According to transition-state theory on ωB97M(2)//PBE0-D3(BJ), the gas-phase reaction Mo(OMe)6 → MoH(OMe)5 + HCHO (remark: not checked against measurements) has a base-10 logarithm of the high-pressure limiting rate constant (in s⁻¹) at 200 °C of -10.5, a base-10 logarithm of the high-pressure limiting rate constant (in s⁻¹) at 300 °C of -6.3 and a base-10 logarithm of the high-pressure limiting rate constant (in s⁻¹) at 400 °C of -3.4.

At the ωB97M-V/SMD//B3LYP-D4 level, H3PO4-promoted Si–N hydrolysis of the silicon nitride model cluster Si(NH2)F2-NHSiH3 in water (1 M etchant, 3 more waters treated explicitly, associative channel) (remark: this method missed its lab check; probably overstates the barrier, as another protonated group would leave first; ωB97M-V's Si-N barriers are far below those from measured etch rates) shows a free energy of activation ΔG_act (25 °C, max. rise from reactants or any prior minimum) of 61.8 kJ mol⁻¹ and a decadic logarithm of the Eyring–Polanyi rate per bond in s⁻¹ at 25 °C with etchant at 1 mol dm⁻³ of 2.0.